DFT results

Crystal & Symmetry & Case & Theory & Remark & Shortest Si–O bond length, q = -4 [Å] \\
\hline
rhombohedral YOF & R3̄m, No. 166 & interstitial silicon atom & r²SCAN & this charge state isn't settled & 1.77 \\